| crystal | symmetry | case | functional | remark | energy of formation [eV per atom] | lab value |
|---|---|---|---|---|---|---|
| PtCo3Al4 | Im-3m | - | RPA@PBEsol | doubtful: it includes the strain energy of another functional's geometry | -0.58 | - |
| Co3Ni5 | Pmm2 | - | HSE06 | - | -0.12 | - |
| In8GaSi | P1 | - | PET-OMAD-S (machine-learned potential) | - | 0.10 | - |
| PtNi6Ge | P-6m2 | spins ferromagnetic | LDA | doubtful: it includes the strain energy of another functional's geometry | -0.17 | - |
| TaAl2 | P6422 | - | PET-OMat-S (machine-learned potential) | - | -0.08 | - |
| ordered YPt5Al1.5Ga0.5 | Amm2 | - | r²SCAN | - | -1.09 | - |
| Ni7Sn | P-6m2 | - | PET-OMat-S (machine-learned potential) | - | -0.02 | - |
| ZrVPt2Se8 | P2/m | - | rVV10 | - | -0.57 | - |
| CdSnF6 | R-3 | - | PET-MAD-S 1.6 (machine-learned potential) | - | -2.66 | - |
| ZrCr6Ge6 | P6/mmm | - | PET-OMat-S (machine-learned potential) | - | -0.19 | - |
| MnCo2Mg3 | P4/mmm | - | rVV10 | doubtful: it includes the strain energy of another functional's geometry | 0.25 | - |
| ordered GaSe0.25S0.75 | C2/m | C2/m order with 44% unlike pairs | MACE-MPA-0+D3(BJ) (machine-learned potential) | - | -0.69 | - |
| TaOBr2I | C2/m | - | rev-vdW-DF2 | - | -1.64 | - |
| WSi2 | Pnma | - | LAK | doubtful: it includes the strain energy of another functional's geometry | -0.22 | WSi2 (C11 tetragonal, I4/mmm): formation enthalpy = -22 kcal/mol, or -0.318 eV/atom |
| RbKNaSb | P63mc | - | r²SCAN | - | -0.56 | - |
| MnNiSb2 | P-3m1 | - | SCAN | not the ground state; doubtful: it includes the strain energy of another functional's geometry | -0.21 | - |
| Sc4Fe2O | I4/mmm | - | OFR2 | doubtful: it includes the strain energy of another functional's geometry | -0.69 | - |
| LaBiO3 | C2/m | - | N12 | - | -2.29 | - |
| Ti4MgSiC2 | P-6m2 | - | r2SCAN+SOC | - | -0.73 | - |
| Pb4CdSe2Te3 | I4mm | - | PET-OMat-S (machine-learned potential) | - | -0.42 | - |
| In2SbAs | P-6m2 | - | LDA | doubtful: it includes the strain energy of another functional's geometry | 0.01 | - |
| Ba3TaTi2O9 | P-3m1 | - | HSE06 | doubtful: it includes the strain energy of another functional's geometry | -3.21 | - |
| Pb2CdSnTe4 | P-1 | - | BEEF-vdW | doubtful: it includes the strain energy of another functional's geometry | -0.34 | - |
| CsNa2SbSe4 | I-42m | - | SCAN+rVV10 | - | -0.90 | - |
| Ba2AsTaO6 | Fm-3m | - | GGA-PBEsol | - | -2.60 | - |
| ordered Mg0.5Zn0.5Se0.25Te0.75 | P-4m2 | - | r²SCAN | - | -0.84 | - |
| CaRuPb2O6 | R3 | R3 order with 43% unlike pairs | HSE06 | doubtful: it includes the strain energy of another functional's geometry | -1.32 | - |
| CsTlCu2Br4 | I222 | - | r²SCAN | - | -1.01 | - |
| Cs2AgIrCl6 | Fm-3m | - | HSE06 | - | -1.26 | - |
| α-Ti3Au | Pm-3m | - | BLYP | - | -0.22 | - |
| MgTaRh2 | P4/mmm | - | RPA@r2SCAN | doubtful: it includes the strain energy of another functional's geometry | -0.54 | - |
| LiNbIrAl | P4222 | - | optPBE-vdW | - | -0.34 | - |